Crystal, Space group, Functional, Real dielectric function ε1(633 nm), Imaginary permittivity ε″ at 633 nm
AuPdY, I4mm, r2SCAN, -0.58, 8.3
Ba₄AsI₂Cl, P2/m, r2SCAN+rVV10, 2.0, 0.77
Nb₃As, P4₂/n, r2SCAN, 0.42, 26
CdPd₂Zr, Fm-3m, r2SCAN, 3.5, 8.6
Ir₃Co, R-3m, r2SCAN, -25, 32
Co₂La₂Si, C2/c, r2SCAN, 1.4, 29
La₂CCl, R-3m, r2SCAN, 3.3, 5.1
SnHf₄GeN₂, P-6m2, r2SCAN, -0.23, 16
Zn₄AgPt₃, Pmmm, r2SCAN, -7.4, 9.8
ZnAgSc, P6₃/mmc, r2SCAN, -6.3, 13
Al₈Fe₄Ti, I4/mmm, r2SCAN, 1.6, 15
AlIr₄Sc₂Si₃, P-4m2, r2SCAN, 2.5, 16
DyCoIn5, P4/mmm, r2SCAN, 10, 36
3R-CaGe₂, -, r2SCAN, 21, 11
Ag₂TeO₄, Fddd, r2SCAN, 5.5, 2.5
Zn₅Au₂Ag, I4/mmm, r2SCAN, -16, 17